Simulation summary

formula, symmetry, method, remark, result
orthorhombic Ir4Ni4Rh3, No. 71, r²SCAN, -, resistivity times mean free path along worst axis 21.6 ×10⁻¹⁶ Ω m²
tetragonal AgIn4Sr5, No. 123, r²SCAN, -, formation energy -0.47 eV/atom
orthorhombic AuGaY, No. 44, r²SCAN, "metallic, and in good metals electrons carry most of the heat", bulk over shear modulus 1.83; longitudinal sound speed 4.25 km/s; transverse sound speed 2.39 km/s; mean sound speed 2.66 km/s; Debye temperature 289 K; minimum lattice thermal conductivity 0.67 W/(m K)
cubic CoFeGaSi, No. 216, r²SCAN, -, formation energy -0.17 eV/atom
monoclinic AuPd4Pt2, No. 12, r²SCAN, -, formation energy -0.03 eV/atom
tetragonal AgCa2Cu3Sn4, No. 115, r²SCAN, -, mean Bader charge (Ca) 1.43 e; mean Bader charge (Cu) -0.43 e; mean Bader charge (Ag) -0.52 e; mean Bader charge (Sn) -0.26 e
orthorhombic AgCaCl5Rb2, No. 36, r2SCAN+rVV10, -, mean electron effective mass 0.49 m_e
orthorhombic CoIrMnNb, No. 47, r²SCAN, -, plasma frequency 4.51 eV; rms Fermi velocity 5.07 ×10⁵ m/s; resistivity times mean free path 12.9 ×10⁻¹⁶ Ω m²; lowest plasma frequency 3.74 eV; highest plasma frequency 5.06 eV; resistivity times mean free path along best axis 10.5 ×10⁻¹⁶ Ω m²
orthorhombic Al13Ga3, No. 38, r²SCAN, -, bulk modulus 86 GPa
Sn2BiSb, R-3m, r2SCAN+rVV10, -, absorption of a small sphere in water (400 to 700 nm) 4.4 μm²/μm³; absorption of a small sphere in water (700 to 1350 nm) 1.2 μm²/μm³
trigonal Ga3PtSc2, No. 156, r²SCAN, -, states at Fermi level with spin-orbit coupling 0.53 per eV per atom
Y2Ir2In3, C2/m, r²SCAN, -, colour CIELAB (L*) 72; colour CIELAB (a*) 2; colour CIELAB (b*) -2; colour CIELAB (C*) 3